r2SCAN+rVV10 gives the ZrSSe-on-ZrS2 bilayer with the ZrSSe layer ordered Se-Zr-S upward, in the intermediate stacking midway between AbC AcB and AbC BaC (sites lettered from the bottom, anions in capitals, strained to a common lattice) (remark: not checked against measurements) a total energy relative to the AbC AcB stacking of 13.29 meV per unit cell, an interlayer spacing d (between the facing atomic planes) of 3.204 Å and a change in electrostatic potential from the bottom vacuum to the top vacuum of 54.9 mV. harmonic transition-state theory on rev-vdW-DF2 predicts that Al(Me-amd)I2* → Al(Me-amd)I* + I* on the Al/Ir-terminated IrAl(110) surface (Me-amd: N,N'-dimethylacetamidinate) (remark: this method missed its lab check on barriers; an adsorbate has partly split; the barrier may be too low, as DFT didn't follow the whole path) has a log10 of the rate constant of the forward reaction in s⁻¹ at 200 °C of 12.0, a log10 of the rate constant of the forward reaction in s⁻¹ at 300 °C of 12.1 and a log10 of the rate constant of the forward reaction in s⁻¹ at 400 °C of 12.2. r2SCAN+rVV10 gives the ligand transfer F* + SiCl4 → Cl* + SiFCl3, which hands Cl to a top Li atom (originally bonded to 5 F) on LiF(100) surface (1.18 nm² cell) (remark: the saddle covers only a later part of the step) a chlorine-lithium distance in the transition-state geometry, for the bond that forms of 2.44 Å, a silicon-fluorine distance in the transition-state geometry, for the bond that forms of 1.63 Å, an interatomic Si-Cl distance in the activated complex (bond cleaved by the reaction) of 2.33 Å, an interatomic F-Li distance in the activated complex (bond cleaved by the reaction) of 3.78 Å and a lower limit of the imaginary vibrational frequency at the transition state of 49 cm⁻¹. transition-state theory with Eckart tunneling on ωB97M-V//ωB97X-D3(BJ) predicts that the gas-phase proton-transfer reaction TaBr4F + HF → TaBr3F2 + HBr (remark: this method missed its lab check on rates) has a log10 of the reaction efficiency k/k_coll at 100 °C in the high-pressure limit of -3.3, a log10 of the reaction efficiency k/k_coll at 200 °C in the high-pressure limit of -3.4, a log10 of the reaction efficiency k/k_coll at 300 °C in the high-pressure limit of -3.4 and a log10 of the reaction efficiency k/k_coll at 400 °C in the high-pressure limit of -3.4. B3LYP-D4/C-PCM predicts that the first transition state in the aqueous oxidation of the Si-Si bond of Si(OH)-Si at a corner of a ten-atom cage cut from silicon and capped with H, as on a (111) face (a cluster model of silicon) by peracetic acid with HF (3 further explicit waters, etchant at 1 mol/L, its parts already together, multistep oxidation; at this point: Si-O forms and 2 H transfers) has a Si–Si(leaving group) distance of 2.460 Å, a magnitude of the imaginary frequency ν‡ of 503 cm⁻¹, a Si···O distance for the bond being formed of 2.040 Å and an angle θ between the incipient bond and the bond to the leaving group (LG) of 173 degrees. transition-state theory on HSE06//r2SCAN+rVV10 gives the O adatom on single-layer 1T-PtSe2 (remark: the same calculation in r2SCAN+rVV10 missed its lab check on barriers; the prefactor is assumed, and may be tenfold off) a k_hop per path along the easiest direction (T = 25 °C) of 5.5e-11 s⁻¹, a k_hop per path along the easiest direction (T = 100 °C) of 2.9e-06 s⁻¹, a k_hop per path along the easiest direction (T = 250 °C) of 0.79 s⁻¹ and a k_hop per path along the easiest direction (T = 400 °C) of 860 s⁻¹. LAK on r2SCAN geometries predicts that an O atom (bonded to 2 Ga and 1 Zn; 3.01 Å from the defect) at an O vacancy (charge 0; the missing O was bonded to 3 Ga; nearest metals Ga at 1.5 Å, Ga at 1.6 Å, Ga at 2.1 Å, Ga at 3.6 Å and Ga at 3.7 Å) in amorphous Ga-Zn oxide (Ga:Zn = 5:1) (remark: such values missed their lab check; a learned potential made the glass) has a C_Q(¹⁷O) of 5.31 MHz. r2SCAN+rVV10 predicts that the reaction SbH* → Sb* + H* (decomposition of an adsorbed fragment; the group's H moves to a surface Si atom that is two bonds from its site) bridging the two atoms of one dimer (Si and Si) on otherwise clean 2×1 surface of fully strained Si0.5Ge0.5(001) on Si, in-plane strain −2.0% (2.36 nm² cell) (remark: this method missed its lab check on barriers; one random arrangement of the alloy) has an activation energy of 0.33 eV and a ΔE‡_rev of 0.57 eV.